DFT results

Task: estimate the r2SCAN+D3(BJ) result for a sheet of ZrHf2S3Se3 (#157) (2 layers).
Answer: hole mass (harmonic mean over directions) 0.232 m_e

Task: estimate the HSE06 hybrid DFT result for Sn3InSe4 (#123).
Answer: density of states within about 0.2 eV of the Fermi level 0.154 states/eV per atom

Task: estimate the HSE12s result for In2Au3Pd(100) surface (#12) (12.0 Å film).
Answer: calculated band gap 0.00 eV

Task: estimate the HSE06 hybrid DFT result for TlLaSSe(11-20) surface (#160) (8.6 Å film).
Answer: calculated smallest direct gap 2.818 eV

Task: estimate the DFT (PBEsol) result for a (11-20) film of CoCuK2H6 (about 11 Å thick (on the ordered crystal's own axes), with Br for the outermost H).
Answer: calculated band gap 0.44 eV

Q: What does DFT-LDA give for Cu4Si(110) surface (#87) (4.0 Å film)?
A: The work function is 4.35 eV.

Task: estimate the rev-vdW-DF2 result for a sheet of MoW3S8 (#6) (2 layers).
Answer: cleavage energy 0.39 J/m2

Task: estimate the HSE06 hybrid DFT result for neutral Sn_{i} in SnVBaF6 (#1) (27-atom cell, from the pure elements) (remark: doubtful: it includes the strain energy of another functional's geometry).
Answer: formation energy 4.30 eV

Task: estimate the r2SCAN meta-GGA result for Ni4Pt3Co2 (#12).
Answer: volume 12.4 Å³/atom

Task: estimate the HSE06 hybrid DFT result for Na5InS4 (P21/m).
Answer: formation energy -1.14 eV/atom

Task: estimate the SOGGA result for NiMn2PdPt2Fe2 (#12) (remark: doubtful: it includes the strain energy of another functional's geometry).
Answer: energy of mixing from Fe2Pt2PdNi3 and Fe2Pt2PdMn3 in the C2/m structure -60.15 meV/atom

Q: What does HSE06 hybrid DFT give for Y_{Ba} in langasite-type Ba3Ga3Si2NbO14 (1 in 6)?
A: The calculated widest gap near the Fermi level is 5.000 eV and the calculated gap between filled and empty levels is 0.000 eV.

Q: What does r2SCAN meta-GGA give for a neutral Cu vacancy (next to 9 Cu and 3 Rh) in RhCu5 (R32) (24-atom cell, Cu-rich)?
A: The formation energy is 1.36 eV.

Q: What does r2SCAN meta-GGA give for InBa(010) surface (#63) (12.4 Å film)?
A: The mean distance to the nearest neighbour is 3.389 Å, the distance between the film's outermost nuclei is 10.93 Å and the shortest distance between two atoms is 3.189 Å.

Q: What does optB88-vdW give for Ru_{Ni} in B2 nickel monoaluminide (#221) (1 in 16)?
A: The density of states within about 0.4 eV of the Fermi level is 0.437 states/eV per atom.

When SrHfO3 (Pnma) is measured, the formation enthalpy is -426.26 kcal/mol (298 K).
Task: estimate the HSE06 hybrid DFT result for strontium hafnate (SrHfO3) (#63).
Answer: formation energy -3.36 eV/atom